Calculated properties

Bi₂Te₃, atomically thin sheet, ε_xx = +3%, other strain components zero, x ∥ shortest lattice vector by RPBE+D3 -> electron affinity χ 4.5 eV